When O2* dissociation to 2 O* on acac/Ru(0001) at 2.5 acac/nm² (1.59 nm² cell, acac: acetylacetonate) is calculated with rev-vdW-DF2 (remark: this method missed its lab check on clean surfaces' barriers; the barrier may be far too high, as the top wasn't joined to the reactant; no saddle, as the path falls straight to the products), the peak energy of the proposed pathway relative to the adsorbed products at infinite separation is 3.73 eV.
When the decomposition of surface-bound Si2H6 to surface-bound SiH3SiH2 and H on Mo(110) with 2.7 coadsorbed N(CH3)2 per nm² (supercell area of 1.12 nm²) is calculated with r2SCAN+rVV10//rev-vdW-DF2 (remark: the same calculation in rev-vdW-DF2 missed its lab check on clean surfaces' barriers; the layer rearranges into a higher form than its reference, and a lower one may exist; an adsorbate has partly split; an adsorbed state may be short-lived; no saddle was found on the path; a reactant or product has no intact minimum; further bonds break past the saddle), the peak energy of the proposed pathway relative to the adsorbed products at infinite separation is 4.15 eV.
We ran rev-vdW-DF2 on the reaction Al(CH3)3* → Al(CH3)2* + CH3* on Al/Ni-terminated NiAl(110) precovered with 8.5 CO per nm² (supercell area of 0.94 nm²) (remark: this method missed its lab check on clean surfaces' barriers; the barrier may be far too high, as the top wasn't joined to the reactant; no saddle, as the path falls straight to the products) and found that its peak energy of the proposed pathway relative to the adsorbed products at infinite separation is 0.37 eV.
We ran RPBE//rev-vdW-DF2 on the reaction SiH4* → SiH3* + H* on Si-terminated C54-TiSi2(111) precovered with 3.7 N(CH3)2 per nm² (1.36 nm² cell) (remark: the barrier may be far too high, as the top wasn't joined to the reactant; no saddle, as the path falls straight to the products) and found that its peak energy of the proposed pathway relative to the adsorbed products at infinite separation is 0.88 eV and its highest energy on the proposed pathway, relative to the vapor-phase reactant is 1.28 eV.
When the reaction O2* → 2 O* on Al-terminated RuAl(100) precovered with 16.7 O per nm² (supercell area of 1.07 nm²) is calculated with r2SCAN+rVV10//rev-vdW-DF2 (remark: the same calculation in rev-vdW-DF2 missed its lab check on clean surfaces' barriers; the surface itself rearranges; the layer rearranges into a lower form than its reference; the layer has a lower arrangement that the search missed; the barrier may be too high, as the path starts above the reactants' lowest state; counts from the reactant's rearranged layer; the top may be too high, as its layer is in a higher form than the reactant's; no saddle was found on the path), the peak energy of the proposed pathway relative to the adsorbed products at infinite separation is 8.85 eV.
We ran optB88-vdW//rev-vdW-DF2 on O3(ads) → O2(ads) + O(ads) on MeCp-covered Ir(111) (1.2 MeCp/nm²) (supercell area of 1.61 nm²) (remark: the same calculation in rev-vdW-DF2 missed its lab check on clean surfaces' barriers; no saddle, as the path falls straight to the products; the top lies below the separated reactants or products) and found that its peak energy of the proposed pathway relative to the adsorbed products at infinite separation is 2.10 eV and its highest energy on the proposed pathway, relative to the vapor-phase reactant is -3.03 eV.